{"formula": "AlN", "sg": "P63mc", "case": "ordered alloy with B on 1 of 8 Al sites, wurtzite structure, neutral Al7BN8 cell of symmetry P3m1, in tension along [0001], other stresses relaxed", "xc": "RPBE", "remark": "past the peak, where the crystal may have given way", "Cauchy stress at 9.1% tensile strain [GPa]": 17.5}